First-principles data

crystal & case & functional & remark & charge state at the electrode's Fermi level [e] & number of Bader electrons that the electrode gains from the defect & Bader charge of the Cl atom [e] & length of the Cl atom's shortest bond, to Hf [Å] \\
\hline
Cl substituting for O in a TiN(001)/monoclinic HfO2(010)/TiN(001) stack carrying 3.7 extra O atoms per nm² & 10.2 Å from the electrode's outer plane at interface 1, in the monoclinic HfO2, at a site bonded to 3 Hf, 9.4×10¹³ per cm² & DFT-r2SCAN & one site in one model & 1 & 0.62 & -0.69 & 2.400 \\